Computed values

Within r2SCAN, Ca<sub>2</sub>K<sub>2</sub>Si<sub>2</sub>O<sub>7</sub> in P-31m, no. 162 is found to have an electron density of states mass of 0.45 m_e, an effective density of conduction states at 300 K of 7.5e+18 per cm³, a distance to the next conduction band of 1.29 eV, a hole mass of 4.6 m_e, a hole density of states mass of 9.9 m_e and an effective density of valence states at 300 K of 7.8e+20 per cm³.
Within r2SCAN, ammonium dihydrogen phosphate in I-42d, no. 122 is found to have an electron density of states mass of 0.52 m_e, an effective density of conduction states at 300 K of 9.4e+18 per cm³, a distance to the next conduction band of 3.20 eV, a hole mass of 12 m_e, a hole density of states mass of 19 m_e and an effective density of valence states at 300 K of 2.1e+21 per cm³.
AgFeGe2O6 in C2/c was studied in r²SCAN+U, where its electron density of states mass equals 14 m_e, its effective density of conduction states at 300 K equals 1.3e+21 per cm³, its distance to the next conduction band of its spin equals 0.00 eV, its hole mass equals 10 m_e, its hole density of states mass equals 11 m_e and its effective density of valence states at 300 K equals 9.2e+20 per cm³.
Within r²SCAN+rVV10, HfP<sub>2</sub>S<sub>7</sub> in Fddd, no. 70 is found to have an electron density of states mass of 3.3 m_e, an effective density of conduction states at 300 K of 1.5e+20 per cm³, a distance to the next conduction band of 0.00 eV, a hole mass of 2.2 m_e, a hole density of states mass of 4.5 m_e and an effective density of valence states at 300 K of 2.4e+20 per cm³.
K2NaPdF6 in I4/mmm was studied in r2SCAN, where its electron density of states mass equals 2.7 m_e, its effective density of conduction states at 300 K equals 1.1e+20 per cm³, its distance to the next conduction band of its spin equals 0.53 eV, its hole mass equals 13 m_e, its hole density of states mass equals 13 m_e and its effective density of valence states at 300 K equals 1.1e+21 per cm³.
Nd<sub>5</sub>LiSe<sub>8</sub> in I-4, no. 82 was studied in r²SCAN+rVV10, where its electron density of states mass equals 0.57 m_e, its effective density of conduction states at 300 K equals 1.1e+19 per cm³, its distance to the next conduction band equals 0.13 eV, its hole mass equals 0.89 m_e, its hole density of states mass equals 3.0 m_e and its effective density of valence states at 300 K equals 1.3e+20 per cm³.
Within r²SCAN+rVV10, LiH4IO6·H2O in P-1 is found to have an electron density of states mass of 0.80 m_e, an effective density of conduction states at 300 K of 1.8e+19 per cm³, a distance to the next conduction band of 0.91 eV, a hole mass of 3.9 m_e, a hole density of states mass of 4.7 m_e and an effective density of valence states at 300 K of 2.6e+20 per cm³.
BeGeSb<sub>2</sub> in I-42d, no. 122 was studied in r²SCAN+rVV10, where its electron density of states mass equals 0.45 m_e, its effective density of conduction states at 300 K equals 7.7e+18 per cm³, its distance to the next conduction band equals 0.00 eV, its hole mass equals 0.24 m_e, its hole density of states mass equals 0.65 m_e and its effective density of valence states at 300 K equals 1.3e+19 per cm³.
Within r²SCAN+U+rVV10, FeYKCl<sub>6</sub> in C2, no. 5 is found to have an electron density of states mass of 3.8 m_e, an effective density of conduction states at 300 K of 1.8e+20 per cm³, a distance to the next conduction band of its spin of 0.17 eV, a distance to the conduction bottom of the other spin of 1.02 eV, a hole mass of 23 m_e and a hole density of states mass of 7.4 m_e.
NH<sub>4</sub>K<sub>5</sub>Zn<sub>4</sub>Sn<sub>5</sub>S<sub>17</sub> in I-4m2, no. 119 was studied in r²SCAN+rVV10, where its electron density of states mass equals 0.35 m_e, its effective density of conduction states at 300 K equals 5.2e+18 per cm³, its distance to the next conduction band equals 0.88 eV, its hole mass equals 1.9 m_e, its hole density of states mass equals 2.5 m_e and its effective density of valence states at 300 K equals 9.7e+19 per cm³.
Nd<sub>2</sub>LiCsS<sub>4</sub> in Cmcm, no. 63 was studied in r²SCAN+rVV10, where its electron density of states mass equals 0.72 m_e, its effective density of conduction states at 300 K equals 1.5e+19 per cm³, its distance to the next conduction band equals 0.03 eV, its hole mass equals 1.7 m_e, its hole density of states mass equals 3.3 m_e and its effective density of valence states at 300 K equals 1.5e+20 per cm³.
Rb2AgF3 in C2/c was studied in r2SCAN, where its electron density of states mass equals 0.76 m_e, its effective density of conduction states at 300 K equals 1.7e+19 per cm³, its distance to the next conduction band equals 1.92 eV, its hole mass equals 7.8 m_e, its hole density of states mass equals 14 m_e and its effective density of valence states at 300 K equals 1.3e+21 per cm³.